First-principles data

crystal, symmetry, system, method, remark, isotropic ¹³C hyperfine coupling a [MHz], axial ¹³C hyperfine coupling b (A∥ = a + 2b) [MHz]
4H-SiC, P63mc, "P on Si's site next to interstitial C, 4H polytype, charge +1, spin 1, on the hexagonal site of Si, about Cs symmetry, nucleus: C with 1 C at 1.36 Å, 1 P at 1.70 Å and 1 Si at 1.82 Å, part of the defect, 1.36 Å from the atom with the most spin", r²SCAN on HSE06 geometries, in a test radical the isotropic part was over 25% off the all-electron value, 44.1, 25.8